Within GGA-PBEsol, Al4SeS3 (Pm) is found to have a mean bond length between the Al site and its 4 nearest neighbours of 2.400 angstrom.
InBSb2 (P-4m2) (+2% (001) biaxial strain) was studied in PET-OMAD-S (machine-learned potential), where its ΔE vs. the undeformed cell equals 5.330 meV per atom and its ⟨σ_∥⟩ (tension positive) equals 1.514 GPa.
Li2AgAl3O6 (C2/m) was studied in SevenNet-l3i5 (machine-learned potential), where its bulk modulus K equals 134 GPa.
Ca4SbI5 (I4/mmm) was studied in PET-OMAD-S+D3(BJ) (machine-learned potential) (remark: without LO-TO splitting), where its highest Γ-point phonon frequency equals 206 cm^-1.